First-principles data

* Ag5Cu (P4/mmm, tetragonal): optB88-vdW electronic density of states near the Fermi level (within about 0.2 eV) 0.286 states/eV per atom